{"compound": "ordered Ba0.125Ca0.875Pb2", "space_group": "No. 6", "method": "PET-MAD-S 1.6 (machine-learned potential)", "remark": "doubtful: the cell and its end members may not have kept one structure", "excess enthalpy over a mechanical mixture of Pnma BaPb2 and Pnma CaPb2 [meV per atom]": 9.393}
{"compound": "Ca3Pd2", "space_group": "P4/mbm", "method": "r2SCAN", "average DOS within approximately ±0.2 eV of the Fermi level [states/eV per atom]": 0.368}